Calculated properties

## Sc2InN3 (P-3m1), (10-10) surface, 5.6 Å film
PBEsol results
work function: 2.97 eV

## ZrNb2 intermetallic (Fmmm), (010) surface plane, 19.7 Å thick film
PBE results
density of states at the Fermi energy: 1.558 states/eV per atom

## ZrAsP (Pmc21)
PET-OMat-S (machine-learned potential) results
ΔH_f: -0.88 eV atom⁻¹

## HfPt2Se5Te (Cm)
r²SCAN+D3(BJ) results
mean atomic volume: 23.7 Å³ per atom

## Sn2Ge3SiN8 (C2/m), neutral Li interstitial, 28-atom cell, from the pure elements
MACE-MPA-0 (machine-learned potential) results
formation energy: 0.89 eV

## Mo3Ag2 intermetallic (C2/m), (100) surface plane, 6.8 Å thick film
LDA results
mean density of states in a window of roughly ±0.2 eV centred on E_F: 1.168 states/eV per atom

## Ge4Si (Imma), neutral missing silicon atom (VSi), 30-atom supercell, Si-rich conditions
PBE results
remark: doubtful: it includes the strain energy of another functional's geometry
formation energy: 2.51 eV

## In3GaSe3S (Pm), sheet, 1 layer
PBE+D3(BJ) results
remark: doubtful
m_h* (harmonic average over directions): 7.489 m_e

## yttrium scandium aluminum nitride (YSc3AlN5) (R3m), neutral missing scandium atom (VSc) (site 2 of 3), supercell size: 30 atoms, reference: pure elements
SevenNet-0+D3(BJ) (machine-learned potential) results
formation energy: 8.33 eV

## HfGa intermetallic (P-6m2), (11-20) surface plane, 7.8 Å thick film
r2SCAN results
mean density of states in a window of roughly ±0.2 eV centred on E_F: 0.748 states/eV per atom

## 2H-WSSe (P63mc)
rev-vdW-DF2 results
electron effective mass m*: 0.46 m_e

## tantalum tungsten oxide (TaWO4) (Cmmm), (010) surface plane, 14.2 Å thick film
LDA results
remark: doubtful: it includes the strain energy of another functional's geometry
E_surf: 1.61 J/m2

## rock-salt CdS, (110) surface plane, 17.2 Å thick film
PBE results
remark: doubtful: it includes the strain energy of another functional's geometry
E_surf: 0.57 J/m2

## o-SiP, two-dimensional (2D) nanosheet, 1-layer slab
LAK results
ionization energy: 6.16 eV

## WC-type VN (P-6m2), (11-20) surface, 6.8 Å film
LDA results
E_surf: 4.01 J/m2

## PtCdAl4 intermetallic (R-3m), (11-20) surface plane, 8.5 Å thick film
PBEsol results
E_surf: 1.17 J/m2

## tavorite LiHFePO5, neutral missing oxygen atom (VO) (site 5 of 5), supercell size: 36 atoms, reference: pure elements
r2SCAN results
remark: not the ground state; doubtful: it includes the strain energy of another functional's geometry
formation energy: 5.29 eV

## tantalum niobium carbide (TaNbC2) (P-6m2), (11-20) surface plane, 3.7 Å thick film
PBEsol results
work function: 4.02 eV

## β-Ge3N4 (P63/m)
PBE+D3 results
remark: doubtful: it includes the strain energy of another functional's geometry
ΔH_f: 0.00 eV atom⁻¹
expt.: Ge3N4 (phase not stated): formation enthalpy = -65.27 kJ/mol (298 K)

## hafnium zirconium oxide (HfZr3O8) (Pmm2), tantalum at the zirconium position (TaZr) (site 2 of 2), on 1 of 6 sublattice sites
PBE results
a: 3.623 Å
b-axis lattice constant: 7.221 Å
length of lattice vector c: 5.262 Å
⟨d⟩ from the doped site to its 4 NNs: 1.990 Å
relative variation of the volume per atom: -0.310 %

## Mg2Hg2S3Se (R3m), (11-20) surface plane, 10.5 Å thick film
r2SCAN results
average nearest-neighbor distance: 2.455 Å
extent of the slab's atomic coordinates along the surface normal: 8.801 Å
shortest interatomic distance: 2.381 Å

## SnPtSe4 (C2/m), sheet, 2 layers
optB88-vdW results
electron affinity χ: 5.08 eV

## RuIr3O8 (Cmmm)
PBEsol results
a: 6.333 Å
b-axis lattice constant: 6.335 Å
length of lattice vector c: 6.298 Å

## alpha-Mg3Bi2
PBEsol results
ΔH_f: -0.24 eV atom⁻¹
expt.: formation enthalpy = -36.5 kcal/mol